First-principles data

formula, space group, system, functional, dissolution energy of strontium [eV], heat of solution of strontium at its solubility limit [eV], Sr solute misfit volume ΔV [Å3]
Hf3C2N, P-3m1, dilute Sr solute, r²SCAN, 1.98, 2.64, 9.9